DFT results

formula & space group & case & theory & V/N [A^3/atom] \\
\hline
C$_2$H$_4$N$_2$S$_2$ & P2$_1$/c & - & rVV10 & 12.2 \\
HfTi5C4 & P3m1 & at 4 GPa & GFN1-xTB (tight binding) & 12.4 \\
NbNi$_2$Si$_2$ & I4/mmm & - & WC & 12.8 \\
Zr2HfSn2Se10 & P3m1 & - & rev-vdW-DF2 & 25.6 \\